compound; symmetry; functional; result
BaN2Ti; P4/nmm; GGA-PBEsol; "elastic stiffness c33 138.7 GPa; elastic stiffness c44 35.77 GPa; Poisson's ratio (Voigt–Reuss–Hill average) 0.310; longitudinal acoustic velocity (polycrystalline average) 5.634 km s⁻¹; polycrystalline transverse sound velocity 2.955 km s⁻¹; Debye temperature derived from elastic moduli 393.6 K"
BaIKO6Sr; R3; GGA-PBEsol; "elastic stiffness c33 96.85 GPa; elastic stiffness c44 18.50 GPa; Poisson's ratio (Voigt–Reuss–Hill average) 0.294; longitudinal acoustic velocity (polycrystalline average) 4.127 km s⁻¹; polycrystalline transverse sound velocity 2.229 km s⁻¹; Debye temperature derived from elastic moduli 282.2 K"
S2SeTeTi2; P3m1; rVV10; "elastic stiffness c33 48.45 GPa; elastic stiffness c44 12.34 GPa; Poisson's ratio (Voigt–Reuss–Hill average) 0.253"
CGaHfSc2; P4/mmm; GGA-PBEsol; "elastic stiffness c33 329.7 GPa; elastic stiffness c44 86.00 GPa; isotropically averaged Drude plasma energy 3.220 eV; ab-plane unscreened plasma frequency 3.046 eV; Drude plasma energy ħω_p along the c axis 3.544 eV; orientation-averaged ρλ product 20.31 10⁻¹⁶ Ω m²"
MgRu2Al3; P4/mmm; HSE06; "elastic stiffness c33 134.5 GPa; elastic stiffness c44 113.6 GPa; Poisson's ratio (Voigt–Reuss–Hill average) 0.197; longitudinal acoustic velocity (polycrystalline average) 6.629 km s⁻¹; polycrystalline transverse sound velocity 4.073 km s⁻¹; Debye temperature derived from elastic moduli 546.7 K"
Hf2RhTi3; R-3m; GGA-PBEsol; "elastic stiffness c33 246.4 GPa; elastic stiffness c44 47.66 GPa; isotropically averaged Drude plasma energy 2.952 eV; ab-plane unscreened plasma frequency 2.813 eV; Drude plasma energy ħω_p along the c axis 3.213 eV; orientation-averaged ρλ product 13.87 10⁻¹⁶ Ω m²"
AsBaRu; P4/nmm; HSE06; "elastic stiffness c33 31.38 GPa; elastic stiffness c44 5.49 GPa; Poisson's ratio (Voigt–Reuss–Hill average) 0.249"
Br6In2Ra; R3; rVV10; "elastic stiffness c33 19.66 GPa; elastic stiffness c44 4.93 GPa; Poisson's ratio (Voigt–Reuss–Hill average) 0.364"
GaAl3AsBi3; P3m1; GGA-PBEsol; "elastic stiffness c33 99.64 GPa; elastic stiffness c44 19.09 GPa; Poisson's ratio (Voigt–Reuss–Hill average) 0.290; longitudinal acoustic velocity (polycrystalline average) 3.591 km s⁻¹; polycrystalline transverse sound velocity 1.952 km s⁻¹; Debye temperature derived from elastic moduli 209.6 K"
Si5Sn; I-4m2; vdW-DF3-opt2; "elastic stiffness c33 129.6 GPa; elastic stiffness c44 60.12 GPa; Poisson's ratio (Voigt–Reuss–Hill average) 0.233; Vickers hardness HV from an empirical formula 7.621 GPa; longitudinal acoustic velocity (polycrystalline average) 6.742 km s⁻¹; polycrystalline transverse sound velocity 3.976 km s⁻¹"
CoFK2O2; P-3m1; GGA-PBEsol; "elastic stiffness c33 203.7 GPa; elastic stiffness c44 56.75 GPa; Poisson's ratio (Voigt–Reuss–Hill average) 0.258; longitudinal acoustic velocity (polycrystalline average) 6.554 km s⁻¹; polycrystalline transverse sound velocity 3.744 km s⁻¹; Debye temperature derived from elastic moduli 535.2 K"
CdHf2Zn; P4/mmm; GGA-PBEsol; "elastic stiffness c33 148.3 GPa; elastic stiffness c44 78.24 GPa; isotropically averaged Drude plasma energy 4.789 eV; ab-plane unscreened plasma frequency 5.195 eV; Drude plasma energy ħω_p along the c axis 3.850 eV; orientation-averaged ρλ product 11.28 10⁻¹⁶ Ω m²"
Ag3Cu; P-6m2; HSE06; "elastic stiffness c33 148.5 GPa; elastic stiffness c44 24.39 GPa; Poisson's ratio (Voigt–Reuss–Hill average) 0.357; longitudinal acoustic velocity (polycrystalline average) 3.699 km s⁻¹; polycrystalline transverse sound velocity 1.746 km s⁻¹; Debye temperature derived from elastic moduli 230.0 K"
AsIRa2; R-3m; GGA-PBEsol; "elastic stiffness c33 34.57 GPa; elastic stiffness c44 15.36 GPa; Poisson's ratio (Voigt–Reuss–Hill average) 0.280; longitudinal acoustic velocity (polycrystalline average) 2.605 km s⁻¹; polycrystalline transverse sound velocity 1.440 km s⁻¹; Debye temperature derived from elastic moduli 135.4 K"
Al3GeLa; I4mm; GGA-PBEsol; "elastic stiffness c33 125.8 GPa; elastic stiffness c44 18.91 GPa; isotropically averaged Drude plasma energy 4.630 eV; ab-plane unscreened plasma frequency 4.259 eV; Drude plasma energy ħω_p along the c axis 5.295 eV; orientation-averaged ρλ product 16.38 10⁻¹⁶ Ω m²"
HgPdZr4; P4/mmm; GGA-PBEsol; "elastic stiffness c33 131.3 GPa; elastic stiffness c44 70.88 GPa; Poisson's ratio (Voigt–Reuss–Hill average) 0.354; longitudinal acoustic velocity (polycrystalline average) 4.412 km s⁻¹; polycrystalline transverse sound velocity 2.099 km s⁻¹; Debye temperature derived from elastic moduli 256.6 K"
GeNi3Si2Ti3; P-62m; GGA-PBEsol; "elastic stiffness c33 283.1 GPa; elastic stiffness c44 129.1 GPa; Poisson's ratio (Voigt–Reuss–Hill average) 0.275; longitudinal acoustic velocity (polycrystalline average) 7.003 km s⁻¹; polycrystalline transverse sound velocity 3.902 km s⁻¹; Debye temperature derived from elastic moduli 549.4 K"
Ba2BiNa2Sb; P-4m2; GGA-PBEsol; "elastic stiffness c33 39.44 GPa; elastic stiffness c44 7.68 GPa; Poisson's ratio (Voigt–Reuss–Hill average) 0.318; longitudinal acoustic velocity (polycrystalline average) 2.820 km s⁻¹; polycrystalline transverse sound velocity 1.457 km s⁻¹; Debye temperature derived from elastic moduli 141.1 K"
Cr3Ta4; P6/mmm; HSE06; "elastic stiffness c33 399.8 GPa; elastic stiffness c44 63.52 GPa; Poisson's ratio (Voigt–Reuss–Hill average) 0.345; longitudinal acoustic velocity (polycrystalline average) 5.063 km s⁻¹; polycrystalline transverse sound velocity 2.466 km s⁻¹; Debye temperature derived from elastic moduli 332.6 K"
HfTaAg; P4/nmm; GGA-PBEsol; "elastic stiffness c33 202.6 GPa; elastic stiffness c44 83.19 GPa; isotropically averaged Drude plasma energy 4.825 eV; ab-plane unscreened plasma frequency 5.281 eV; Drude plasma energy ħω_p along the c axis 3.750 eV; orientation-averaged ρλ product 9.830 10⁻¹⁶ Ω m²"
CaMg5Sb4; P-3m1; GGA-PBEsol; "elastic stiffness c33 74.54 GPa; elastic stiffness c44 20.34 GPa; Poisson's ratio (Voigt–Reuss–Hill average) 0.287; longitudinal acoustic velocity (polycrystalline average) 4.263 km s⁻¹; polycrystalline transverse sound velocity 2.328 km s⁻¹; Debye temperature derived from elastic moduli 258.1 K"
C6NbTa4V; P-3m1; GGA-PBEsol; "elastic stiffness c33 570.2 GPa; elastic stiffness c44 261.4 GPa; Poisson's ratio (Voigt–Reuss–Hill average) 0.227; longitudinal acoustic velocity (polycrystalline average) 7.165 km s⁻¹; polycrystalline transverse sound velocity 4.258 km s⁻¹; Debye temperature derived from elastic moduli 638.7 K"
InKO2; P6_3/mmc; PBE0; "elastic stiffness c33 173.9 GPa; elastic stiffness c44 36.96 GPa; Poisson's ratio (Voigt–Reuss–Hill average) 0.278; longitudinal acoustic velocity (polycrystalline average) 5.623 km s⁻¹; polycrystalline transverse sound velocity 3.117 km s⁻¹; Debye temperature derived from elastic moduli 424.4 K"
BiBr6KMg; P312; GGA-PBEsol; "elastic stiffness c33 10.88 GPa; elastic stiffness c44 5.78 GPa; Poisson's ratio (Voigt–Reuss–Hill average) 0.317; longitudinal acoustic velocity (polycrystalline average) 2.262 km s⁻¹; polycrystalline transverse sound velocity 1.172 km s⁻¹; Debye temperature derived from elastic moduli 119.6 K"